We ran r²SCAN+rVV10 on the reaction MoF6 → MoF5* + F* at a full inhibitor layer of bis(dimethylamino)dimethylsilane (bound by SiMe2(NMe2)2 + H* → SiC4H12N* + C2H7N; 2.1 per nm²) on amorphous SiO2 with 4.1 OH per nm² (1.45 nm² cell) (remark: not checked against measurements; one patch of a glass that a learned potential made; the slab has a lower form) and found that its ΔE‡ relative to the separated reactants is 1.01 eV and its surface reaction barrier starting from the adsorbed state is 1.65 eV.